Calculated properties

mBEEF gives ZnSnAsP [P-4] (2 + 2 superlattice) a theoretical band gap of 0.74 eV. LAK predicts that Zn₂MgCaO₂S₂ [P3m1, no. 156] ((1,1) superlattice) has a theoretical band gap of 2.94 eV. rMGGAC gives WCrB₈ [P2/m, no. 10] ((1,1) superlattice) a theoretical band gap of 0.00 eV. HSE12s predicts that Pd2AgHg [P4/mmm] has a theoretical band gap of 0.00 eV. GGA-PBEsol predicts that an isolated sheet of ordered Sn₀.₅Ge₀.₅Te (2L, θ = 180°, Sn atop Ge) has a theoretical band gap of 0.00 eV. r2SCAN meta-GGA gives Ca4Cu3Ag3Ga2 [R-3m] (1 + 1 superlattice) a theoretical band gap of 0.00 eV. HSE06 hybrid DFT predicts that Mo₂VSi₃C₆ [P3m1, no. 156] has a theoretical band gap of 0.00 eV. r2SCAN meta-GGA gives W₂Nb₂C₃ [C2/m, no. 12] a theoretical band gap of 0.00 eV. HSE06 hybrid DFT gives CaLaCu2Ge4 [Amm2] a theoretical band gap of 0.00 eV. HSE06 hybrid DFT gives LaSc3As2P2 [Cmm2] (2 + 2 superlattice) a theoretical band gap of 0.00 eV. r2SCAN+D3(BJ) predicts that an isolated sheet of BSe (two monolayers in the same orientation, selenium above boron) has a theoretical band gap of 2.59 eV. PBE0 predicts that Cu₂Rb₂SSe [Amm2, no. 38] has a theoretical band gap of 3.45 eV. As measured, WSe2 (2H, P63/mmc) has a band gap of 1.2 eV (bulk, indirect). HSE06 hybrid DFT gives WSe₂ [R3̄m, no. 166] a theoretical band gap of 0.00 eV. HSE06 hybrid DFT gives In₂PdNiPt₂Y₂ [P3m1, no. 156] ((1,1) superlattice) a theoretical band gap of 0.00 eV. HSE06+D3(BJ) gives Zr₂TeSeS₂ [P2/m, no. 10] ((2,2) superlattice) (remark: doubtful: the run may have ended in a false, metastable or unconverged electronic or spin state) a theoretical band gap of 0.00 eV. WC predicts that GaInAg₂O₄ [P2/m, no. 10] ((1,1) superlattice) has a theoretical band gap of 0.32 eV.